Relaxed structures from a DFT study of Ti on In's site at the P core of the 30° Shockley partial in InP (F-43m)

They can include metastable forms and reference structures, such as a clean host or a free molecule. Learned potentials proposed many of the starting structures, and made any amorphous part.

The defect in the dipole's cell (In287P288Ti, charge -1, net moment 2 μB), relaxed in r2SCAN:
576
Lattice="22.3452 -20.4671 0.9988 21.172 20.4671 -0.9253 0 0 16.707" pbc="T T T"
P 13.006 9.787 -0.403
In 27.55 7.22 -0.255
P 27.514 9.775 -0.256
In 15.433 10.629 -0.273
In 29.908 10.65 -0.341
P 17.894 6.388 -0.226
P 25.143 6.373 -0.195
In 20.312 7.226 -0.191
P 20.285 9.781 -0.206
In 22.699 10.629 -0.202
P 15.468 13.192 -0.247
P 22.702 13.183 -0.162
In 17.893 14.042 -0.17
In 25.109 14.039 -0.197
In 25.217 3.818 -0.135
P 17.968 16.6 -0.075
P 25.134 16.589 -0.115
In 20.394 17.469 -0.053
In 15.844 0.441 0.03
In 22.937 0.413 0.024
P 13.511 -0.474 0.12
In 27.996 -2.982 0.236
In 13.53 -3.025 0.285
P 30.529 -7.233 0.395
P 32.976 -3.743 0.37
In 11.17 -6.544 0.485
In 32.949 -6.324 0.486
P 11.208 -4.031 0.499
P 8.735 -7.278 0.622
In 6.349 -2.983 0.721
In 35.417 -2.928 0.851
P 6.475 -0.453 0.947
In 4.133 0.425 1.002
P 42.966 -0.441 1.105
In 40.574 0.423 1.17
P 35.62 -0.395 1.282
P 4.421 2.977 1.258
In 6.894 3.752 1.38
P 6.932 6.338 1.447
In 35.927 3.886 1.52
P 9.9 -0.576 1.581
P 35.97 6.438 1.559
In 9.357 7.19 1.628
P 11.882 2.915 1.735
P 33.522 3.127 1.69
In 31.146 7.289 1.703
P 31.13 9.835 1.731
In 11.793 10.668 1.667
In 14.284 3.819 1.849
P 14.243 6.38 1.767
P 28.763 6.386 1.827
P 16.654 9.785 1.826
In 26.313 10.631 1.839
In 28.826 3.826 1.888
P 21.525 6.376 1.905
In 16.665 7.226 1.853
In 23.936 7.224 1.894
P 23.905 9.779 1.884
In 19.074 10.632 1.882
P 19.095 13.19 1.921
P 26.309 13.184 1.876
In 21.51 14.046 1.937
P 31.264 -0.455 1.979
P 19.181 2.976 1.955
P 26.427 2.968 1.957
In 21.594 3.821 1.969
P 21.572 16.602 2.03
In 23.986 17.473 2.003
P 24.174 -0.443 2.109
In 12.19 0.383 2.118
In 19.339 0.426 2.132
In 26.574 0.414 2.071
P 16.94 -0.425 2.181
P 19.533 -17.483 2.301
In 21.943 -16.624 2.256
P 22.009 -14.064 2.34
In 21.994 -6.394 2.341
P 21.927 -3.839 2.262
In 17.091 -2.979 2.295
In 24.34 -2.995 2.271
In 33.509 0.659 2.333
In 17.201 -13.193 2.399
In 24.429 -13.219 2.35
P 24.447 -10.656 2.377
P 17.202 -10.638 2.426
In 19.61 -9.794 2.378
In 26.87 -9.814 2.423
P 26.857 -7.252 2.388
P 19.582 -7.238 2.357
In 14.746 -6.397 2.444
P 14.699 -3.842 2.4
P 29.232 -3.841 2.357
In 31.652 -2.953 2.394
In 29.279 -6.399 2.462
In 9.927 -3.02 2.462
P 31.727 -10.695 2.566
In 12.373 -9.812 2.565
P 12.353 -7.263 2.605
P 34.163 -7.221 2.602
In 7.533 -6.413 2.718
In 36.598 -6.4 2.829
P 7.545 -3.873 2.775
Ti 7.907 0.395 2.813
P 36.66 -3.84 2.921
In 39.109 -3.009 3.019
P 2.987 -0.439 3.104
P 39.373 -0.459 3.24
In 0.604 0.433 3.162
In 36.982 0.373 3.351
P 8.137 2.831 3.465
P 37.1 2.958 3.572
P 10.588 6.306 3.736
In 34.774 7.271 3.664
In 10.548 3.712 3.755
In 32.38 3.987 3.806
P 32.345 6.515 3.795
In 12.997 7.211 3.837
P 13.008 9.787 3.775
In 29.925 10.665 3.831
In 27.557 7.238 3.917
P 27.525 9.793 3.918
In 15.431 10.637 3.904
P 15.457 13.201 3.93
P 15.522 2.972 3.972
P 30.036 2.967 3.964
In 17.947 3.816 4.028
In 25.217 3.822 4.038
P 17.888 6.374 3.953
P 25.152 6.379 3.979
In 20.306 7.223 3.987
P 20.289 9.781 3.971
In 22.703 10.637 3.975
P 22.721 13.196 4.014
In 17.883 14.043 4.011
In 25.131 14.063 3.977
In 30.122 0.387 4.106
P 22.814 2.969 4.064
P 17.948 16.6 4.114
P 25.202 16.621 4.061
In 20.371 17.466 4.126
P 27.731 -0.453 4.197
P 20.579 -0.438 4.205
In 15.641 0.425 4.227
In 22.972 0.417 4.188
P 23.137 -17.475 4.342
In 25.567 -16.628 4.348
In 20.716 -2.99 4.345
P 13.205 -0.432 4.35
In 18.321 -16.63 4.398
P 25.636 -14.064 4.441
In 20.8 -13.212 4.433
P 23.208 -7.246 4.437
In 18.375 -6.394 4.448
P 18.314 -3.84 4.375
P 25.563 -3.849 4.378
In 27.983 -2.996 4.42
P 18.391 -14.066 4.474
In 28.064 -13.221 4.508
P 20.814 -10.651 4.464
P 28.094 -10.653 4.522
In 16.001 -9.797 4.525
In 23.23 -9.805 4.46
P 15.973 -7.246 4.514
In 25.628 -6.406 4.465
P 32.991 -3.73 4.544
In 13.459 -2.98 4.466
P 13.601 -10.653 4.619
In 30.521 -9.801 4.632
P 30.534 -7.225 4.57
In 11.106 -6.338 4.66
In 32.954 -6.314 4.66
P 11.039 -3.75 4.663
P 8.731 -7.252 4.794
In 6.435 -2.925 4.9
P 6.77 -0.378 4.942
In 35.459 -2.97 5.021
In 4.328 0.427 5.134
In 33.595 0.653 5.131
P 42.889 -0.441 5.291
In 40.5 0.427 5.373
P 4.452 2.988 5.429
P 35.841 -0.471 5.485
In 6.898 3.833 5.471
P 6.932 6.395 5.607
In 35.954 3.894 5.677
P 35.979 6.443 5.74
In 9.366 7.206 5.79
In 11.796 10.675 5.841
P 11.839 2.893 5.929
P 33.566 3.104 5.862
P 14.231 6.361 5.948
In 31.14 7.299 5.901
P 31.128 9.842 5.911
In 14.265 3.793 6.037
In 28.815 3.831 6.03
P 28.757 6.39 6
In 16.655 7.216 6.028
P 16.651 9.778 5.998
In 26.312 10.626 6.015
P 19.189 2.975 6.127
P 26.418 2.969 6.131
In 21.6 3.82 6.144
P 21.528 6.375 6.079
In 23.939 7.222 6.067
P 23.904 9.777 6.059
In 19.072 10.628 6.056
P 19.098 13.186 6.093
P 26.301 13.179 6.057
In 21.513 14.048 6.106
P 31.47 -0.383 6.181
P 21.578 16.605 6.194
In 23.99 17.486 6.152
P 16.961 -0.436 6.272
P 24.147 -0.447 6.301
In 19.355 0.424 6.265
In 26.538 0.414 6.272
In 21.929 -16.619 6.433
P 21.924 -3.841 6.447
In 17.094 -2.987 6.449
P 19.516 -17.48 6.478
P 22.004 -14.059 6.517
In 24.422 -13.206 6.524
P 19.581 -7.238 6.541
In 21.993 -6.396 6.522
P 14.703 -3.856 6.523
P 29.259 -3.817 6.531
In 24.337 -2.998 6.452
In 12.082 0.404 6.547
In 17.209 -13.19 6.575
P 17.204 -10.636 6.61
P 24.448 -10.646 6.552
In 19.613 -9.794 6.558
In 26.872 -9.802 6.601
P 26.867 -7.239 6.564
In 14.753 -6.409 6.599
In 29.291 -6.381 6.638
In 31.682 -2.907 6.57
P 31.731 -10.683 6.74
In 12.373 -9.818 6.698
P 12.354 -7.27 6.686
P 34.163 -7.216 6.778
In 7.525 -6.431 6.898
In 9.921 -3.085 6.9
In 36.597 -6.401 7.019
P 7.52 -3.886 6.983
P 36.648 -3.843 7.129
In 39.089 -2.993 7.208
P 3.013 -0.42 7.186
In 7.644 0.441 7.209
In 0.619 0.435 7.28
P 39.313 -0.441 7.462
In 36.922 0.453 7.606
P 8.087 2.963 7.6
P 9.913 -0.617 7.736
P 37.101 3.009 7.763
In 34.762 7.281 7.839
In 10.552 3.738 7.947
P 10.576 6.322 7.912
In 32.366 3.903 7.954
P 32.353 6.456 7.96
In 12.994 7.215 8.013
P 13.007 9.79 7.95
In 29.908 10.649 8.009
P 15.556 2.976 8.144
P 29.999 3 8.129
P 17.895 6.388 8.127
In 27.55 7.22 8.097
P 20.286 9.783 8.148
P 27.514 9.775 8.096
In 15.435 10.631 8.08
P 15.468 13.193 8.106
In 30.178 0.452 8.211
P 22.812 2.966 8.244
In 17.966 3.835 8.199
In 25.218 3.818 8.218
P 25.143 6.373 8.158
In 20.314 7.227 8.162
In 22.7 10.631 8.151
P 22.701 13.186 8.192
In 17.893 14.043 8.183
In 25.108 14.041 8.154
P 25.132 16.594 8.238
P 27.784 -0.436 8.344
P 17.967 16.601 8.278
In 20.392 17.471 8.298
P 20.534 -0.434 8.389
In 15.851 0.44 8.38
In 22.938 0.412 8.375
P 23.14 -17.474 8.509
In 25.567 -16.617 8.506
In 20.699 -2.986 8.522
P 13.514 -0.48 8.474
In 18.333 -16.619 8.584
P 25.633 -14.056 8.61
In 20.804 -13.207 8.613
P 20.82 -10.648 8.642
In 23.235 -9.801 8.64
P 23.216 -7.243 8.614
In 18.362 -6.39 8.626
In 25.635 -6.398 8.641
P 18.292 -3.833 8.553
P 25.576 -3.84 8.554
In 13.543 -3.034 8.636
In 27.997 -2.981 8.589
P 18.395 -14.058 8.655
In 28.062 -13.217 8.685
P 28.091 -10.65 8.702
In 15.985 -9.795 8.702
P 15.954 -7.239 8.693
P 30.53 -7.227 8.748
P 32.977 -3.74 8.723
P 13.575 -10.629 8.794
In 30.519 -9.802 8.809
In 11.174 -6.562 8.829
In 32.95 -6.32 8.839
P 11.221 -4.048 8.83
P 8.734 -7.278 8.966
In 6.351 -2.999 9.088
In 35.418 -2.926 9.204
P 6.395 -0.44 9.239
In 4.063 0.466 9.352
P 42.964 -0.438 9.455
In 40.571 0.424 9.523
P 35.622 -0.394 9.635
P 4.41 3.003 9.61
In 6.866 3.83 9.674
P 6.922 6.39 9.79
In 35.928 3.887 9.873
P 35.969 6.439 9.912
P 9.972 -0.636 9.98
P 33.522 3.127 10.044
In 9.361 7.204 9.975
In 11.795 10.672 10.02
P 11.892 2.922 10.075
P 14.245 6.383 10.119
In 31.146 7.287 10.055
P 31.13 9.832 10.08
In 14.3 3.824 10.2
In 28.826 3.825 10.242
P 28.762 6.385 10.18
In 16.668 7.227 10.206
In 23.937 7.223 10.247
P 16.655 9.786 10.179
P 23.905 9.779 10.237
In 19.075 10.633 10.235
In 26.313 10.629 10.192
P 26.307 13.183 10.227
P 31.264 -0.454 10.332
P 19.184 2.975 10.308
P 26.427 2.968 10.311
In 21.596 3.821 10.322
P 21.525 6.376 10.258
P 19.094 13.191 10.275
In 21.509 14.046 10.29
In 26.574 0.413 10.425
P 21.568 16.603 10.384
In 23.981 17.47 10.354
P 16.947 -0.428 10.528
P 24.174 -0.444 10.462
In 12.243 0.408 10.481
In 19.345 0.425 10.483
In 21.939 -16.621 10.61
P 21.927 -3.839 10.616
In 17.1 -2.981 10.646
In 24.34 -2.996 10.625
P 19.53 -17.482 10.655
P 22.007 -14.061 10.695
In 24.425 -13.213 10.704
P 24.446 -10.652 10.732
In 19.611 -9.795 10.731
P 19.582 -7.238 10.711
P 26.856 -7.247 10.744
In 21.995 -6.395 10.695
P 14.708 -3.85 10.749
P 29.232 -3.839 10.712
In 31.653 -2.951 10.748
In 33.51 0.66 10.687
In 17.202 -13.193 10.753
P 17.202 -10.638 10.78
In 26.867 -9.807 10.782
In 14.751 -6.405 10.795
In 29.279 -6.397 10.817
In 9.962 -3.102 10.818
P 31.728 -10.685 10.919
In 12.375 -9.821 10.915
P 12.357 -7.273 10.951
P 34.164 -7.218 10.955
In 7.536 -6.433 11.067
P 7.56 -3.885 11.125
In 36.599 -6.399 11.182
In 7.824 0.428 11.166
P 36.66 -3.839 11.274
In 39.108 -3.007 11.373
P 2.97 -0.438 11.458
In 0.586 0.434 11.52
P 39.373 -0.458 11.595
In 36.983 0.374 11.706
P 8.137 2.928 11.751
P 37.099 2.959 11.927
In 34.774 7.271 12.019
In 10.595 3.721 12.108
P 10.585 6.308 12.086
P 32.344 6.515 12.148
P 13.006 9.787 12.128
In 32.38 3.987 12.16
In 13 7.211 12.191
In 29.926 10.657 12.182
P 15.528 2.971 12.325
P 30.035 2.967 12.318
P 17.889 6.375 12.307
P 25.152 6.378 12.332
In 20.307 7.222 12.341
In 27.556 7.236 12.27
P 20.288 9.78 12.324
P 27.524 9.791 12.271
In 15.431 10.637 12.257
In 22.702 10.634 12.329
P 15.456 13.2 12.284
In 25.128 14.052 12.332
P 22.815 2.969 12.418
In 17.952 3.817 12.381
In 25.217 3.821 12.392
P 22.717 13.192 12.367
In 17.882 14.042 12.365
P 25.193 16.611 12.412
In 22.973 0.417 12.542
In 30.122 0.387 12.46
P 17.946 16.6 12.468
In 20.368 17.465 12.482
P 27.731 -0.453 12.551
P 20.579 -0.438 12.559
In 15.663 0.424 12.581
P 23.133 -17.474 12.696
In 25.558 -16.617 12.706
P 18.315 -3.84 12.731
P 25.563 -3.849 12.734
In 20.716 -2.99 12.699
P 13.233 -0.44 12.698
In 18.32 -16.629 12.753
P 18.39 -14.065 12.829
P 25.631 -14.058 12.798
In 20.8 -13.211 12.789
P 20.813 -10.65 12.819
In 23.229 -9.804 12.818
P 23.207 -7.245 12.792
In 18.375 -6.394 12.802
In 25.628 -6.406 12.823
In 13.476 -2.991 12.817
In 27.983 -2.996 12.775
In 28.058 -13.215 12.872
P 28.093 -10.65 12.88
In 16 -9.798 12.879
P 15.973 -7.247 12.869
P 30.534 -7.224 12.925
P 32.991 -3.73 12.898
P 13.6 -10.653 12.975
In 30.521 -9.8 12.989
In 11.117 -6.367 13.014
In 32.954 -6.314 13.015
P 11.064 -3.783 13.02
P 8.734 -7.261 13.145
In 6.438 -2.997 13.258
P 6.731 -0.441 13.35
In 35.458 -2.97 13.375
In 4.294 0.421 13.494
In 33.595 0.653 13.485
P 42.887 -0.443 13.654
In 40.499 0.427 13.73
P 35.841 -0.471 13.839
P 4.45 2.977 13.777
In 6.894 3.802 13.848
In 35.953 3.895 14.032
P 6.936 6.37 13.954
P 35.978 6.444 14.095
In 9.367 7.197 14.149
P 33.565 3.104 14.217
In 11.794 10.671 14.196
P 11.846 2.887 14.28
P 14.231 6.361 14.301
In 31.139 7.3 14.255
P 31.127 9.842 14.266
In 14.27 3.794 14.389
In 28.814 3.831 14.384
P 21.527 6.375 14.433
P 28.757 6.39 14.354
In 16.656 7.216 14.382
In 23.938 7.22 14.421
P 16.65 9.778 14.352
P 23.904 9.775 14.413
In 19.072 10.627 14.41
In 26.312 10.622 14.369
P 19.096 13.185 14.446
P 26.301 13.174 14.411
P 31.47 -0.383 14.535
P 19.189 2.975 14.483
P 26.418 2.969 14.485
In 21.6 3.82 14.498
In 21.512 14.045 14.462
P 21.576 16.602 14.547
In 23.99 17.477 14.512
P 16.966 -0.435 14.633
In 19.359 0.424 14.621
In 26.537 0.414 14.626
P 24.146 -0.447 14.656
P 19.515 -17.481 14.832
In 21.929 -16.619 14.791
P 21.923 -3.84 14.803
In 17.094 -2.987 14.806
In 24.335 -2.997 14.807
P 22.004 -14.06 14.873
In 17.208 -13.189 14.93
In 24.422 -13.208 14.886
P 24.448 -10.647 14.909
In 19.611 -9.793 14.913
P 19.579 -7.237 14.896
P 26.867 -7.244 14.921
In 21.992 -6.396 14.877
P 14.704 -3.855 14.884
P 29.259 -3.818 14.885
In 31.682 -2.908 14.924
In 12.092 0.388 14.878
P 17.202 -10.635 14.965
In 26.874 -9.809 14.964
In 14.753 -6.408 14.956
In 29.291 -6.382 14.993
P 31.73 -10.691 15.094
In 12.373 -9.818 15.057
P 12.355 -7.27 15.053
P 34.161 -7.22 15.132
In 9.936 -3.1 15.242
In 7.53 -6.448 15.256
P 7.536 -3.909 15.342
In 36.595 -6.403 15.373
P 36.648 -3.845 15.482
In 39.088 -2.994 15.563
P 3.018 -0.432 15.554
In 0.626 0.432 15.641
In 7.678 0.416 15.599
P 39.312 -0.442 15.818
P 9.952 -0.635 16.01
In 36.921 0.453 15.96
P 8.096 2.944 15.958
P 37.1 3.008 16.116
In 34.761 7.283 16.195
In 10.562 3.725 16.308
In 32.365 3.904 16.308
P 10.576 6.312 16.268
P 32.353 6.457 16.315
In 12.992 7.212 16.368
P 15.551 2.978 16.501
P 29.999 3 16.483
In 30.177 0.452 16.565
P 22.811 2.966 16.599
In 17.962 3.835 16.553
P 20.532 -0.433 16.746
P 27.783 -0.436 16.697
P 23.146 -17.478 16.862
In 18.333 -16.62 16.939
In 25.577 -16.631 16.874
P 18.29 -3.832 16.911
P 25.576 -3.841 16.907
In 20.697 -2.985 16.877
P 18.394 -14.059 17.009
P 25.639 -14.069 16.965
In 20.803 -13.208 16.969
P 20.819 -10.648 16.996
In 23.234 -9.802 16.995
P 23.215 -7.243 16.968
In 18.359 -6.388 16.981
In 25.634 -6.398 16.995
In 28.075 -13.251 17.052
P 28.096 -10.676 17.057
In 15.984 -9.792 17.058
P 15.952 -7.236 17.051
P 13.573 -10.627 17.153
In 30.518 -9.81 17.165
